Calculated properties

Crystal & Method & Energy from the start [eV] \\
\hline
Si: silicon with 2 B and 1 Pt added, and 1 Si removed, in charge state −2, structure 70bada & PBEsol & -1.26 \\